DFT results

orthorhombic Ba3Pd2Sn3 intermetallic in Cmcm, No. 63
functional: r²SCAN
imaginary part of the interband dielectric function at 0.5 eV: 29
imaginary part of the interband dielectric function at 0.75 eV: 24
imaginary part of the interband dielectric function at 1 eV: 21
imaginary part of the interband dielectric function at 1.25 eV: 18
imaginary part of the interband dielectric function at 1.5 eV: 17
imaginary part of the interband dielectric function at 2 eV: 14

Rh2CrAl in Fm-3m
functional: r²SCAN
imaginary part of the interband dielectric function at 0.5 eV: 22
imaginary part of the interband dielectric function at 0.75 eV: 29
imaginary part of the interband dielectric function at 1 eV: 41
imaginary part of the interband dielectric function at 1.25 eV: 32
imaginary part of the interband dielectric function at 1.5 eV: 37
imaginary part of the interband dielectric function at 2 eV: 28

cubic Sc2MgRh intermetallic in Fm-3m, No. 225
functional: r²SCAN
imaginary part of the interband dielectric function at 3 eV: 15
imaginary part of the interband dielectric function at 5 eV: 7.2

tetragonal Pa2N2Po in I4/mmm, No. 139
functional: r²SCAN
imaginary part of the interband dielectric function at 3 eV: 9.5
imaginary part of the interband dielectric function at 5 eV: 9.4

orthorhombic Y5MgAg6 intermetallic in Immm, No. 71
functional: r²SCAN
imaginary part of the interband dielectric function at 0.5 eV: 104
imaginary part of the interband dielectric function at 0.75 eV: 41
imaginary part of the interband dielectric function at 1 eV: 22
imaginary part of the interband dielectric function at 1.25 eV: 13
imaginary part of the interband dielectric function at 1.5 eV: 9.0
imaginary part of the interband dielectric function at 2 eV: 5.9

rhombohedral Sb8Se3 in R-3m, No. 166
functional: r2SCAN+rVV10
imaginary part of the interband dielectric function at 0.5 eV: 44
imaginary part of the interband dielectric function at 0.75 eV: 29
imaginary part of the interband dielectric function at 1 eV: 23
imaginary part of the interband dielectric function at 1.25 eV: 25
imaginary part of the interband dielectric function at 1.5 eV: 33
imaginary part of the interband dielectric function at 2 eV: 41

rhombohedral Zr2SbS in R3m, No. 160
functional: r²SCAN
imaginary part of the interband dielectric function at 0.5 eV: 25
imaginary part of the interband dielectric function at 0.75 eV: 20
imaginary part of the interband dielectric function at 1 eV: 25
imaginary part of the interband dielectric function at 1.25 eV: 24
imaginary part of the interband dielectric function at 1.5 eV: 23
imaginary part of the interband dielectric function at 2 eV: 22

orthorhombic ordered TiGa1.5Al1.5 in Pmmm, No. 47
functional: r²SCAN
imaginary part of the interband dielectric function at 0.5 eV: 63
imaginary part of the interband dielectric function at 0.75 eV: 41
imaginary part of the interband dielectric function at 1 eV: 23
imaginary part of the interband dielectric function at 1.25 eV: 16
imaginary part of the interband dielectric function at 1.5 eV: 13
imaginary part of the interband dielectric function at 2 eV: 15

rhombohedral scandium phosphide (Sc4P3) in R-3m, No. 166
functional: r²SCAN
imaginary part of the interband dielectric function at 0.5 eV: 19
imaginary part of the interband dielectric function at 0.75 eV: 27
imaginary part of the interband dielectric function at 1 eV: 30
imaginary part of the interband dielectric function at 1.25 eV: 21
imaginary part of the interband dielectric function at 1.5 eV: 17
imaginary part of the interband dielectric function at 2 eV: 6.3

Sc2MgH2 in I4/mmm
functional: r²SCAN
imaginary part of the interband dielectric function at 0.5 eV: 14
imaginary part of the interband dielectric function at 0.75 eV: 17
imaginary part of the interband dielectric function at 1 eV: 14
imaginary part of the interband dielectric function at 1.25 eV: 20
imaginary part of the interband dielectric function at 1.5 eV: 21
imaginary part of the interband dielectric function at 2 eV: 17

orthorhombic Sr3Zn2Ga3 intermetallic in Cmcm, No. 63
functional: r²SCAN
imaginary part of the interband dielectric function at 0.5 eV: 58
imaginary part of the interband dielectric function at 0.75 eV: 40
imaginary part of the interband dielectric function at 1 eV: 21
imaginary part of the interband dielectric function at 1.25 eV: 21
imaginary part of the interband dielectric function at 1.5 eV: 22
imaginary part of the interband dielectric function at 2 eV: 17

BaIrAl3 in Imma
functional: r²SCAN
imaginary part of the interband dielectric function at 0.5 eV: 19
imaginary part of the interband dielectric function at 0.75 eV: 16
imaginary part of the interband dielectric function at 1 eV: 17
imaginary part of the interband dielectric function at 1.25 eV: 22
imaginary part of the interband dielectric function at 1.5 eV: 18
imaginary part of the interband dielectric function at 2 eV: 18

orthorhombic ordered TiGa1.5Al0.5 in Cmmm, No. 65
functional: r²SCAN
imaginary part of the interband dielectric function at 3 eV: 16
imaginary part of the interband dielectric function at 5 eV: 17

C14 Laves phase Pb2K
functional: r²SCAN
imaginary part of the interband dielectric function at 0.5 eV: 52
imaginary part of the interband dielectric function at 0.75 eV: 52
imaginary part of the interband dielectric function at 1 eV: 43
imaginary part of the interband dielectric function at 1.25 eV: 29
imaginary part of the interband dielectric function at 1.5 eV: 22
imaginary part of the interband dielectric function at 2 eV: 13

monoclinic lanthanum sulfide (La6S5) in C2/m, No. 12
functional: r2SCAN+rVV10
imaginary part of the interband dielectric function at 0.5 eV: 80
imaginary part of the interband dielectric function at 0.75 eV: 48
imaginary part of the interband dielectric function at 1 eV: 22
imaginary part of the interband dielectric function at 1.25 eV: 12
imaginary part of the interband dielectric function at 1.5 eV: 7.3
imaginary part of the interband dielectric function at 2 eV: 4.8

trigonal rhodium germanide (Rh3Ge2) in P-3m1, No. 164
functional: r²SCAN
imaginary part of the interband dielectric function at 3 eV: 14
imaginary part of the interband dielectric function at 5 eV: 8.9

PdCuZn6 in C2/m
functional: r²SCAN
imaginary part of the interband dielectric function at 0.5 eV: 46
imaginary part of the interband dielectric function at 0.75 eV: 33
imaginary part of the interband dielectric function at 1 eV: 32
imaginary part of the interband dielectric function at 1.25 eV: 32
imaginary part of the interband dielectric function at 1.5 eV: 26
imaginary part of the interband dielectric function at 2 eV: 18

tetragonal lanthanum nickel zinc arsenide (La2Ni4ZnAs3) in P-4m2, No. 115
functional: r²SCAN
imaginary part of the interband dielectric function at 0.5 eV: 71
imaginary part of the interband dielectric function at 0.75 eV: 29
imaginary part of the interband dielectric function at 1 eV: 20
imaginary part of the interband dielectric function at 1.25 eV: 21
imaginary part of the interband dielectric function at 1.5 eV: 15
imaginary part of the interband dielectric function at 2 eV: 12

tetragonal ordered LaGa3.5Al0.5 in P-4m2, No. 115
functional: r²SCAN
imaginary part of the interband dielectric function at 0.5 eV: 70
imaginary part of the interband dielectric function at 0.75 eV: 71
imaginary part of the interband dielectric function at 1 eV: 51
imaginary part of the interband dielectric function at 1.25 eV: 40
imaginary part of the interband dielectric function at 1.5 eV: 37
imaginary part of the interband dielectric function at 2 eV: 27

HfZr5In4 in P4/mmm
functional: r²SCAN
imaginary part of the interband dielectric function at 3 eV: 16
imaginary part of the interband dielectric function at 5 eV: 11

TiRuRhZn in P4mm
functional: r²SCAN
imaginary part of the interband dielectric function at 3 eV: 22
imaginary part of the interband dielectric function at 5 eV: 11

monoclinic Ni4Zn5Ga intermetallic in C2/m, No. 12
functional: r²SCAN
imaginary part of the interband dielectric function at 0.5 eV: 92
imaginary part of the interband dielectric function at 0.75 eV: 54
imaginary part of the interband dielectric function at 1 eV: 26
imaginary part of the interband dielectric function at 1.25 eV: 21
imaginary part of the interband dielectric function at 1.5 eV: 22
imaginary part of the interband dielectric function at 2 eV: 13

tetragonal nickel gallium silicide (NiGaSi) in P4/nmm, No. 129
functional: r²SCAN
imaginary part of the interband dielectric function at 0.5 eV: 48
imaginary part of the interband dielectric function at 0.75 eV: 27
imaginary part of the interband dielectric function at 1 eV: 12
imaginary part of the interband dielectric function at 1.25 eV: 7.1
imaginary part of the interband dielectric function at 1.5 eV: 6.3
imaginary part of the interband dielectric function at 2 eV: 6.7

tetragonal La3Cu2 intermetallic in P4/mbm, No. 127
functional: r²SCAN
imaginary part of the interband dielectric function at 3 eV: 7.3
imaginary part of the interband dielectric function at 5 eV: 5.5

orthorhombic IrPt2Zn4 intermetallic in Cmmm, No. 65
functional: r²SCAN
imaginary part of the interband dielectric function at 3 eV: 8.3
imaginary part of the interband dielectric function at 5 eV: 6.8

tetragonal CuAg2GeSe4 in I-4, No. 82
functional: r²SCAN
imaginary part of the interband dielectric function at 3 eV: 3.5
imaginary part of the interband dielectric function at 5 eV: 6.9

Mn2Zn in I4/mmm
functional: r²SCAN
imaginary part of the interband dielectric function at 0.5 eV: 14
imaginary part of the interband dielectric function at 0.75 eV: 46
imaginary part of the interband dielectric function at 1 eV: 43
imaginary part of the interband dielectric function at 1.25 eV: 33
imaginary part of the interband dielectric function at 1.5 eV: 23
imaginary part of the interband dielectric function at 2 eV: 17

rhombohedral platinum telluride (PtTe) in R-3m, No. 166
functional: r2SCAN+rVV10
imaginary part of the interband dielectric function at 3 eV: 9.5
imaginary part of the interband dielectric function at 5 eV: 7.1

orthorhombic La2NiAu intermetallic in Pmc21, No. 26
functional: r²SCAN
imaginary part of the interband dielectric function at 0.5 eV: 51
imaginary part of the interband dielectric function at 0.75 eV: 50
imaginary part of the interband dielectric function at 1 eV: 41
imaginary part of the interband dielectric function at 1.25 eV: 31
imaginary part of the interband dielectric function at 1.5 eV: 28
imaginary part of the interband dielectric function at 2 eV: 18

hexagonal Sc3Pt2Zn3 intermetallic in P-62m, No. 189
functional: r²SCAN
imaginary part of the interband dielectric function at 3 eV: 9.4
imaginary part of the interband dielectric function at 5 eV: 9.7

Mn3AlC2 in P63/mmc
functional: r²SCAN
imaginary part of the interband dielectric function at 3 eV: 18
imaginary part of the interband dielectric function at 5 eV: 12

orthorhombic MgHf3Zn4 intermetallic in Pmmm, No. 47
functional: r²SCAN
imaginary part of the interband dielectric function at 0.5 eV: 45
imaginary part of the interband dielectric function at 0.75 eV: 38
imaginary part of the interband dielectric function at 1 eV: 31
imaginary part of the interband dielectric function at 1.25 eV: 34
imaginary part of the interband dielectric function at 1.5 eV: 28
imaginary part of the interband dielectric function at 2 eV: 23